Simulation summary

At the r²SCAN level, Pt at the bcc Mo Σ9 (114)[1-10] symmetric tilt GB (substituting for Mo 1.5 Å from the boundary plane, one solute atom per 0.84 nm²) (remark: this method missed its lab check) shows an E_seg relative to a substitutional site in bulk Mo (negative if bound) of -1.08 eV.